DFT results

When CrO (P42/mmc) is calculated with GGA-PBEsol (remark: not the ground state), the lowest ω_opt(Γ) (< 0 if imaginary) is 202.2 1/cm.

We ran HSE on Ca₃PbF₈ (Pm-3m, cubic) (+1.6% isotropic strain within the (001) plane) and found that its computed Eg (direct) is 6.961 eV.

When InB3N4 (P-43m) is calculated with DFT-LDA (remark: doubtful: it includes the strain energy of another functional's geometry), the ΔHf is -0.55 eV atom⁻¹.

We ran r²SCAN on VCuAs (P4/nmm) and found that its a is 3.705 Å, its c lattice constant is 6.196 Å, its ρ_calc is 7.397 g/cm3, its average nearest-neighbor distance is 2.496 Å and its mean Cu–neighbor distance (9 nearest neighbors) is 2.639 Å.

We ran HSE on SrRu₂O₆ (P-31m, trigonal) (+1.6% isotropic strain within the (10-10) plane) and found that its strain energy per atom is 1.203 meV per atom and its mean biaxial stress (tension positive) is 1.764 GPa.

When La3YS6 (P3m1) (-0.5% biaxial strain in the (11-20) plane) is calculated with GAM, the V/N is 26.7 Å³/atom.

We ran PET-MAD-S 1.6 (machine-learned potential) on BaSF (C2/m, monoclinic) and found that its ΔHf is -2.99 eV atom⁻¹.

When In4PAsSb2 (Pmm2) (at 1.5 GPa) is calculated with r2SCANh, the V/N is 29.9 Å³/atom.

When Ga₂Al₃O₈ (C2/m, monoclinic) is calculated with DFT-LDA, the density of states within about 0.4 eV of the Fermi energy is 0.363 states/eV per atom.

When ordered CdS₀.₂Te₀.₈ (I-4, tetragonal) is calculated with Stillinger-Weber (force field), the V/N is 32.0 Å³/atom.

When LiNaAg₂Se₂ (P-3m1, trigonal) is calculated with PET-OMAD-S (machine-learned potential) (remark: doubtful: the cell is unstable against strain in DFT), the second-order elastic constant C11 is 62.64 GPa, the second-order elastic constant C12 is 60.92 GPa, the second-order elastic constant C13 is 18.14 GPa, the second-order elastic constant C33 is 41.33 GPa and the second-order elastic constant C44 is 4.33 GPa.

We ran PET-OMAD-S (machine-learned potential) on Ca2MgIn3Zn6 (I4mm) (remark: doubtful: the cell and its end members may not have kept one structure) and found that its excess enthalpy over a mechanical mixture of P4/mmm CaMg₂Zn₃ and P4/mmm CaIn₂Zn₃ is -1.582 meV per atom.